* sodium calcium silicide NaCa$_{3}$Si$_{8}$ (space group R$\bar{3}$m), (04$\bar{4}$5) face: r²SCAN (remark: on (04−45), with the saddle 0.69 eV below the gas) barrier to splitting gaseous H2O in r2SCAN 0.00 eV
* intermetallic TaNbSn (space group P4/nmm), (001) face: r²SCAN (remark: on (001), next to Sn) barrier to splitting gaseous H2O in r2SCAN 0.94 eV, barrier to splitting adsorbed H2O in r2SCAN 1.08 eV, transition-state energy for splitting H2O in r2SCAN 0.94 eV, energy of H2O's fragments side by side in r2SCAN 0.24 eV